Simulation summary

Ru self-diffusion along the coincidence interface of Ru(0001) with bcc Ta(110) (surface cell ratio 6:5, misorientation 19.5°, Ta strain ε1 = 0.2%, ε2 = -1.8%) was studied in RPBE (remark: the same calculation in r2SCAN missed its lab check; an idealized interface; may depend on the cell's width), where its formation energy of the Ru self-interstitial equals 2.59 eV.